With RPBE on r2SCAN geometries, we obtain for Rh_Mo in a-MoN (mean value over the sites sampled) (remark: not checked against measurements; a learned potential made the glass; only 2 sites gave a value; sites were chosen for an easy hop of the host's atom) a vacancy binding energy, E_b, with a neighbouring Mo vacancy (positive if attractive) of 0.25 eV and an activation energy offset from molybdenum self-diffusion by vacancy hopping (migration energy difference minus vacancy binding energy) of -0.86 eV.